DFT results

With r²SCAN, we obtain for the Pd-Pt-Cu-Au compound PdPtCuAu in #99 a mean Bader charge (Pd) of 0.08 e, a mean Bader charge (Pt) of -0.29 e, a mean Bader charge (Cu) of 0.40 e and a mean Bader charge (Au) of -0.19 e.
Calculations on Sc₂PaMoO₈ (scandium protactinium molybdenum oxide) in #65 with r²SCAN yield an energy of formation of -3.31 eV per atom.
Calculations on the Zr-Pd-In compound ZrPdIn in #189 with r²SCAN yield a colour CIELAB (L*) of 80, a colour CIELAB (a*) of 1, a colour CIELAB (b*) of 5 and a colour CIELAB (C*) of 5.
Calculations on the La-Mg-Ga compound La₅Mg₄Ga₄ in #87 with r²SCAN yield a plasma frequency of 2.27 eV, a rms Fermi velocity of 2.93 ×10⁵ m/s, a resistivity times mean free path of 30.8 ×10⁻¹⁶ Ω m², a lowest plasma frequency of 2.10 eV, a highest plasma frequency of 2.57 eV and a resistivity times mean free path along best axis of 24.4 ×10⁻¹⁶ Ω m².
Calculations on the Y-Cu-Zn compound YCu₄Zn in #216 with r²SCAN yield a field gradient Vzz (Y) of 0.00 ×10²¹ V/m², a field gradient Vzz (Cu) of -5.52 ×10²¹ V/m², a field gradient's asymmetry (Cu) of 0.00, a quadrupole coupling size (Cu) of 29.4 MHz, a highest NQR line (Cu) of 14.7 MHz and a field gradient Vzz (Zn) of 0.00 ×10²¹ V/m².
With r²SCAN, we obtain for BaRh6Si4 in P-6m2 an electrons per atom (filled shells, Ba 5p) of 5.9, a band centre from the Fermi level (filled shells, Ba 5p) of -12.74 eV, an electrons per atom (filled shells, Rh 4d) of 8.4, a band centre from the Fermi level (filled shells, Rh 4d) of -2.78 eV, an electrons per atom (filled shells, Si 3p) of 2.7 and a band centre from the Fermi level (filled shells, Si 3p) of -4.18 eV.
Calculations on Na3LiTh2Te6 in C2/m with r2SCAN+rVV10 yield a hole mass (at 8° from [101]) of 0.94 m_e, a hole mass (along b) of 1.6 m_e and a hole mass (at 9° from [10−1]) of 1.7 m_e.
Calculations on La₄TcCl₅ (lanthanum technetium chloride) in #12 with HSE yield a calculated band gap of 0.00 eV.
With r²SCAN, we obtain for Fr₃NbF₇ (francium niobium fluoride) in #8 a calculated least direct gap of 0.61 eV and a calculated band gap with spin-orbit coupling of 0.61 eV.
With r²SCAN, we obtain for the V-Fe-Ga compound V₄Fe₅Ga in #123 an energy of formation of -0.07 eV per atom.
With r²SCAN, we obtain for the Pd-Pt-In compound Pd₁₂PtIn₃ in #123 an interband ε2 (3 eV) of 10 and an interband ε2 (5 eV) of 6.0.
With r2SCAN+U, we obtain for Fe₅NiO₂₄P₆ in #1 an electron mass (at 15° from [01−1]) of 32 m_e.
Calculations on CoBiSb (cobalt bismuth antimonide) in #31 with r²SCAN yield a reflectance (450 nm) of 59 %, a reflectance (550 nm) of 55 %, a reflectance (633 nm) of 56 % and a reflectance (650 nm) of 56 %.
Calculations on Ta₂O₅ (tantalum oxide) in #12 with r²SCAN yield a bulk modulus of 215 GPa.
With r2SCAN+rVV10, we obtain for Ga₂GeNa₂Se₆ in #43 an electron mass (along c) of 0.32 m_e, an electron mass (along a) of 0.37 m_e and an electron mass (along b) of 0.40 m_e.
Calculations on CdInBr2F in P21/m with r2SCAN+rVV10 yield an energy of formation of -1.34 eV per atom.
Calculations on the Ti-Ir-In compound Ti₂Ir₃In in #123 with r²SCAN yield a nearest neighbours (Ti–Ir) of 2.63 Å and a nearest neighbours (Ir–In) of 2.90 Å.
With r²SCAN, we obtain for HfNb3 in Cmcm a states at the Fermi level of 1.20 per eV per atom.
With r2SCAN+U, we obtain for CaCrF₅ (calcium chromium fluoride) in #71 an electron mass (along a) of 0.56 m_e and an electron mass (along b) of 7.9 m_e.
With r2SCAN + SOC, we obtain for BaGa₄O₇ (barium gallium oxide) in #15 a valence spin splitting of 0.00 meV, a valence spin splitting coefficient α of 0.00 eV Å, a conduction spin splitting of 0.00 meV and a conduction spin splitting coefficient α of 0.00 eV Å.
With r²SCAN, we obtain for K5(CN2)3 in Im-3m a magnetisation of 0.046 T and a spin polarisation at Fermi level of -100 %.
Calculations on BaCuSb₂ (barium copper antimonide) in #129 with r2SCAN+rVV10 yield a volume of 28.6 Å³ per atom.
With r2SCAN+rVV10, we obtain for CsAmCl₃ (cesium americium chloride) in #127 a sizes of spin moments (with spin-orbit coupling, Am) of 6.34 μB and a net spin moment (with spin-orbit coupling) of 6.86 μB per formula unit.
With r²SCAN, we obtain for YCo₂As₂ (yttrium cobalt arsenide) in #139 a field gradient Vzz (As) of 13.4 ×10²¹ V/m², a field gradient's asymmetry (As) of 0.00, a quadrupole coupling size (As) of 100 MHz and a highest NQR line (As) of 50.2 MHz.
With r²SCAN, we obtain for ordered Ag₃Ga₀.₅Al₀.₅ in #123 an electrons per atom (filled shells, Ag 4d) of 9.8, a band centre from the Fermi level (filled shells, Ag 4d) of -5.20 eV, an electrons per atom (filled shells, Ga 4s) of 1.5, a band centre from the Fermi level (filled shells, Ga 4s) of -6.39 eV, an electrons per atom (filled shells, Ga 4p) of 2.6 and a band centre from the Fermi level (filled shells, Ga 4p) of -3.32 eV.
Calculations on KNa2NiO2 in P21/c with r²SCAN yield an electrons per atom (filled shells, K 3p) of 6.0, a band centre from the valence band top (filled shells, K 3p) of -15.17 eV, an electrons per atom (filled shells, Ni 3d) of 8.5, a band centre from the valence band top (filled shells, Ni 3d) of -1.90 eV, an electrons per atom (filled shells, O 2p) of 5.3 and a band centre from the valence band top (filled shells, O 2p) of -3.65 eV.
Calculations on FKNb₂O₆Sr in #71 with GW (G₀W₀@r2SCAN) yield a calculated least direct gap of 4.78 eV, a quasiparticle weight at valence top of 0.75, a quasiparticle weight at conduction bottom of 0.80, a calculated band gap with spin-orbit coupling of 3.92 eV and a calculated least direct gap with spin-orbit coupling of 4.76 eV.
Calculations on Tl2PbCuF6 in P-1 with r2SCAN+U yield a volume of 17.1 Å³ per atom.
Calculations on Hf₂TiP₂ (hafnium titanium phosphide) in #127 with r²SCAN yield a quadrupole coupling size (Ti) of 21.6 MHz, a highest NQR line (Ti) of 4.63 MHz, a field gradient Vzz (P) of 2.49 ×10²¹ V/m² and a field gradient's asymmetry (P) of 0.14.
With r²SCAN, we obtain for TaMn3Rh4 in P4/mmm a bulk modulus of 197 GPa.
With r2SCAN+U, we obtain for CuMo₃O₁₀·H₂O in #62 an energy above hull of 36 meV/atom and a density of 4.20 g/cm³.
Calculations on YCoIn5 in P4/mmm with r²SCAN yield a mean Bader basin volume (Y) of 16.7 Å³, a mean Bader basin volume (Co) of 15.8 Å³ and a mean Bader basin volume (In) of 24.3 Å³.